Calculated properties

zb-Zn0.67Mg0.33O:Ca with Ca on 8.33% of cation sites, relaxed lattice parameters and positions (zero stress), one Zn28Mg16Ca4O48 SQS, no configurational averaging by HSE06 on r²SCAN+rVV10 geometries (remark: this method missed its lab check) -> computed band gap (counting any defect levels) 3.4 eV
Ge-Ge bond of the germanium cluster model GeH(OH)2-GeH3 undergoing oxidation by H2O2 plus HCl in aqueous solution, nonconcerted oxidation, 3 additional explicit H₂O, 1 M preformed etchant complex by ωB97M-V/SMD//B3LYP-D4 (remark: this method missed its lab check) -> ΔG of the reactant complex vs. separated reactants (25 °C) 6.2 kJ mol⁻¹, G(TS1) − ΣG(isolated reactants) at 25 °C (Ge–O bond formation and 2 H transfers) 61.7 kJ mol⁻¹, ΔG(separated reactants → intermediate adduct) at 25 °C 28.5 kJ mol⁻¹, relative free energy of the product complex (PC) at 25 °C, with the sum of the isolated reactants set to zero -373.9 kJ mol⁻¹
aqueous-phase hydrolysis of the Al-As linkage by water in the Al(OH)2(H2O)-AsH2 cluster representing AlAs, model with 3 extra explicit waters, bond hydrolysis in pure water by ωB97M-V/SMD//B3LYP-D4 (remark: this method missed its lab check; the change with temperature is unreliable; the metal has fewer neighbors than in many solids, so may react far more easily than its film; the metal may hold too few waters; ωB97M-V's barriers on metals are below measured ones) -> Gibbs free energy barrier at 80 °C (largest rise from the reactants or any preceding minimum) 37.4 kJ mol⁻¹, common logarithm of the transition-state theory (TST) rate per bond per second in pure water at 80 °C 7.3, Gibbs free energy barrier at 160 °C (largest rise from the reactants or any preceding minimum) 49.5 kJ mol⁻¹, common logarithm of the transition-state theory (TST) rate per bond per second in pure water at 160 °C 7.0
hydroxylated bixbyite In2O3(111) surface with 3.4 bridging OH groups per nm², C atom (in CHO2; bonded to H and 2 O) of the adsorbed product of the step OH* + HCOOH → O2CH* + H2O, adsorbate coverage of 0.56 per nm² by r²SCAN ΔSCF on r²SCAN+rVV10 geometries (remark: the product may have lower forms; less sure, as electrons probably drifted into a level that the hole pulls down) -> EB(C 1s) (adsorbate-free surface E_vac = 0, calibrated to one experimental line) 292.99 eV